First-principles data

* Ni(EtCp)2 adsorbed on Al-terminated Ni2Al3(10-11): rev-vdW-DF2 (remark: this method missed its lab check) E$_{ad}$ (negative = bound) -2.09 eV, formation energy with Ni(s), CH$_4$(g) and H$_2$(g) as reference states 13.03 eV
* SiH$_3$Cl/WSi$_2$(112) adsorption system (tetragonal phase, Si-terminated, 9.6 Si/nm² preadsorbed), 1.24 nm² cell: optB88-vdW//rev-vdW-DF2 (remark: the same calculation in rev-vdW-DF2 missed its lab check on clean surfaces) E$_{ad}$ (negative = bound) -0.64 eV, adsorption energy penalty vs. the clean surface (positive = weaker binding) -0.25 eV